DFT results

Mg-Zr-Co compound MgZr$_{3}$Co$_{2}$ [No. 123], (110) surface plane, 6.5 Å film; r2SCAN; degree of spin polarisation around E$_{F}$ 0.02 %; maximum local spin moment 1.113 Bohr magnetons
Ti-Co-Ni compound Ti$_{2}$Co$_{3}$Ni [No. 166], Hf-for-Ti substitution, 1 in 8; WC; degree of spin polarisation around E$_{F}$ -26.06 %; net spin magnetisation per cell 8.293 Bohr magnetons; maximum local spin moment 0.921 Bohr magnetons
copper zinc tin oxide Cu$_{2}$ZnSnO$_{4}$ [No. 25], Mg-for-Cu substitution (site 1 of 2), 1 in 8; r²SCAN+D3(BJ)-ATM; degree of spin polarisation around E$_{F}$ 6.03 %; net spin magnetisation per cell 2.767 Bohr magnetons; maximum local spin moment 0.631 Bohr magnetons
radium scandium platinum oxide Ra$_{2}$ScPtO$_{6}$ [No. 225], Ir-for-Pt substitution, 1 in 4; v2-sregTM (remark: doubtful); degree of spin polarisation around E$_{F}$ 12.93 %; net spin magnetisation per cell 2.352 Bohr magnetons
ZnMnAsO [No. 99], neutral native As interstitial, 32-atom cell; PBEsol+U; degree of spin polarisation around E$_{F}$ 13.41 %; net spin magnetisation per cell 1.084 Bohr magnetons; maximum local spin moment 4.511 Bohr magnetons
LaNiO3 [R-3c], Si substituting for Ni, 1 in 8; r²SCAN+rVV10 (remark: doubtful); degree of spin polarisation around E$_{F}$ 70.17 %
MnAl2Ge, (001) film, about 8 Å thick (on the ordered crystal's own axes); PBEsol (remark: doubtful); degree of spin polarisation around E$_{F}$ -36.64 %
cesium potassium vanadium chloride Cs$_{2}$KVCl$_{6}$ [No. 225], Cr-for-vanadium substitution, 1 in 4; PBEsol; degree of spin polarisation around E$_{F}$ 100 %; net spin magnetisation per cell 9 Bohr magnetons; maximum local spin moment 2.812 Bohr magnetons
EuIrAl4Si2 [P4/mmm], Mn substituting for Ir, 1 in 4; PBEsol; degree of spin polarisation around E$_{F}$ 57.06 %; maximum local spin moment 6.728 Bohr magnetons
Y-Mn-Au compound YMnAu$_{4}$, (110) surface slab, about 8 Å thick, with Ag for the outermost Au; HSE06 (remark: doubtful); degree of spin polarisation around E$_{F}$ -12.33 %
Mg-Mn-Ni compound Mg$_{4}$MnNi$_{7}$ [No. 10], far pair; PBEsol (remark: doubtful); degree of spin polarisation around E$_{F}$ 4.06 %; net spin magnetisation per cell 6.552 Bohr magnetons
Mg-Mn-Au compound Mg$_{2}$MnAu$_{9}$ [No. 123], neutral Mg antisite on the Au site (site 1 of 4), 24-atom cell; r²SCAN+rVV10; degree of spin polarisation around E$_{F}$ -18.76 %; net spin magnetisation per cell 9.066 Bohr magnetons; maximum local spin moment 4.407 Bohr magnetons
cobalt gallium germanide Co$_{4}$Ga$_{3}$Ge [No. 123], Ir-for-Co substitution (8-fold site), 1 in 16; r2SCAN (remark: doubtful: the average over energy may be far from the value at the Fermi level itself, and can even change the other way); degree of spin polarisation around E$_{F}$ 21.66 %
Y-Co-Ga compound YCo$_{3}$Ga$_{2}$ [No. 191], neutral native Ga interstitial, 36-atom cell; PBEsol (remark: doubtful); degree of spin polarisation around E$_{F}$ -31.29 %; net spin magnetisation per cell 6.907 Bohr magnetons; maximum local spin moment 0.691 Bohr magnetons
Dy-Cd compound DyCd$_{2}$ [No. 191], (11$\bar{2}$0) surface plane, 9.9 Å film; PBEsol; degree of spin polarisation around E$_{F}$ -69.76 %; maximum local spin moment 4.650 Bohr magnetons
Mg-Ag-Bi compound Mg$_{4}$Ag$_{5}$Bi [No. 123], Mn-for-Bi substitution, 1 in 4; r2SCAN; degree of spin polarisation around E$_{F}$ -7.53 %; net spin magnetisation per cell 4.718 Bohr magnetons; maximum local spin moment 4.570 Bohr magnetons